{"formula": "SrYCuTe₃", "sg": "#11", "xc": "r2SCAN+rVV10 shifted to the HSE06 gap", "static index of refraction (electronic only)": 2.77, "electronic dielectric constant": 7.66, "refractive index at 589 nm": 3.16, "long-wavelength birefringence": 0.105, "Δn(589 nm)": 0.227, "optical absorption edge at 1 μm⁻¹ (direct transitions only) [eV]": 1.98}
{"formula": "NbBr₂Cl₂", "sg": "#71", "xc": "r2SCAN+rVV10 shifted to the HSE06 gap", "static index of refraction (electronic only)": 2.31, "electronic dielectric constant": 5.33, "refractive index at 589 nm": 2.52, "long-wavelength birefringence": 0.306, "Δn(589 nm)": 0.476, "optical absorption edge at 1 μm⁻¹ (direct transitions only) [eV]": 2.53}
{"formula": "Cs₂Ag₂ZrSe₄", "sg": "#21", "xc": "r2SCAN+rVV10 shifted to the HSE06 gap", "static index of refraction (electronic only)": 2.30, "electronic dielectric constant": 5.27, "refractive index at 589 nm": 2.45, "long-wavelength birefringence": 0.052, "Δn(589 nm)": 0.061, "νd": 10}
{"formula": "NiMn₂Cl₆", "sg": "#12", "xc": "r2SCAN+U+rVV10 shifted to the HSE06 gap", "static index of refraction (electronic only)": 1.84, "electronic dielectric constant": 3.39, "refractive index at 589 nm": 1.87, "long-wavelength birefringence": 0.056, "Δn(589 nm)": 0.063, "νd": 37}
{"formula": "FrNa2Bi", "sg": "Pmmn", "xc": "r2SCAN+rVV10 shifted to the HSE06 gap", "static index of refraction (electronic only)": 3.09, "electronic dielectric constant": 9.54, "refractive index at 589 nm": 3.69, "long-wavelength birefringence": 0.281, "Δn(589 nm)": 0.591, "optical absorption edge at 1 μm⁻¹ (direct transitions only) [eV]": 0.51}
{"formula": "mullite-type Bi₂Fe₄O₉", "xc": "r2SCAN+U shifted to the HSE06 gap", "static index of refraction (electronic only)": 2.18, "electronic dielectric constant": 4.75, "refractive index at 589 nm": 2.27, "long-wavelength birefringence": 0.050, "Δn(589 nm)": 0.057, "νd": 17}
{"formula": "C16H14N2NiO5", "sg": "P-1", "xc": "r2SCAN+rVV10 shifted to the HSE06 gap", "static index of refraction (electronic only)": 1.79, "electronic dielectric constant": 3.21, "refractive index at 589 nm": 1.84, "long-wavelength birefringence": 0.377, "Δn(589 nm)": 0.435, "νd": 21}
{"formula": "AgBiMnCl₆", "sg": "#163", "xc": "r2SCAN+U+rVV10 shifted to the HSE06 gap", "static index of refraction (electronic only)": 2.02, "electronic dielectric constant": 4.09, "refractive index at 589 nm": 2.09, "long-wavelength birefringence": 0.049, "Δn(589 nm)": 0.053, "νd": 21}
{"formula": "KCaI₃ (potassium calcium iodide)", "sg": "#63", "xc": "r2SCAN+rVV10 shifted to the HSE06 gap", "static index of refraction (electronic only)": 1.88, "electronic dielectric constant": 3.54, "refractive index at 589 nm": 1.93, "long-wavelength birefringence": 0.008, "Δn(589 nm)": 0.010, "νd": 26}
{"formula": "C₄H₁₂CuN₁₀O₂", "sg": "#14", "xc": "r2SCAN+rVV10 shifted to the HSE06 gap", "static index of refraction (electronic only)": 1.63, "electronic dielectric constant": 2.66, "refractive index at 589 nm": 1.65, "long-wavelength birefringence": 0.108, "Δn(589 nm)": 0.111, "νd": 54}
{"formula": "Na₃BiCl₆", "sg": "#148", "xc": "r2SCAN shifted to the HSE06 gap + SOC", "static index of refraction (electronic only)": 1.82, "electronic dielectric constant": 3.31, "refractive index at 589 nm": 1.89, "long-wavelength birefringence": 0.048, "Δn(589 nm)": 0.055, "νd": 16}
{"formula": "MgTi₄O₈", "sg": "#216", "xc": "r2SCAN+U shifted to the HSE06 gap", "static index of refraction (electronic only)": 2.52, "electronic dielectric constant": 6.38, "refractive index at 589 nm": 1.76, "optical absorption edge at 1 μm⁻¹ (direct transitions only) [eV]": 1.40, "computed offset of the absorption onset above the band gap [eV]": 0.27, "optical absorption edge at 10 μm⁻¹ (direct transitions only) [eV]": 1.43}